Computed values

Calculations on a surface Ir atom (bonded to 9 Ir, and to Cl and Nb of the adsorbate; 1.2 Å below the adsorbate-free surface's top heavy atom) beside reacted NbCl5 (split into Cl4Nb (on Ir and O) and Cl (on Ir)) on (2×2) phase of fcc-site O on Ir(111) at 1/4 ML coverage (coverage 0.98 × 10¹⁴ cm⁻²) with PBEsol ΔSCF on r²SCAN+rVV10 geometries (remark: its lab check passed, but had no case like this; other products may be lower) yield an Ir 4f7/2 binding energy (referenced to the Fermi level, calibrated to one measured line) of 60.48 eV and an Ir 4f7/2 binding energy shift relative to the substrate peak of -0.33 eV.